First-principles data

crystal  symmetry  case  functional  theoretical band gap [eV]
BaHfO$_{6}$SrZr  P4mm  1 + 1 superlattice  r2SCAN meta-GGA  3.9
CdMgO$_{4}$Zn$_{2}$  Pm  1 + 1 superlattice  HSE06 hybrid DFT  2.3